Computed values

## amorphous InGaZnO$_4$, O atom (bonded to 3 Ga; 3.35 Å from the defect) at interstitial H (charge -1; as H on metal; nearest metals In at 1.8 Å, Zn at 2.0 Å, Ga at 2.9 Å, Ga at 3.0 Å and Ga at 3.2 Å)
LAK on r2SCAN geometries results
remark: such values missed their lab check; a learned potential made the glass; usually not the lowest form at this charge; includes a lasting rearrangement of the glass
electric quadrupole coupling constant C_Q of the O-17 nucleus: 3.70 MHz